First-principles data

orthorhombic lithium manganese(II) phosphate (LiMnPO4) (Cmcm) by r2SCAN+U => net moment 0.00 μB per atom
orthorhombic O7 Ru1 Y3 (Amm2) by r²SCAN => net moment 0.00 μB per atom
monoclinic Ca2 La1 O6 Ru1 (Pc) by r²SCAN => net moment 0.00 μB per atom
orthorhombic N1 Ni1 O5 P1 (Pmn21) by r2SCAN+U+rVV10 => net moment 0.00 μB per atom